{"formula": "4H-SiC", "case": "migration of the zinc interstitial, charge state +2", "xc": "CCSD(T) embedded in RPA+", "remark": "this method missed its lab check", "migration barrier in the (0 0 1) plane [eV]": 1.52}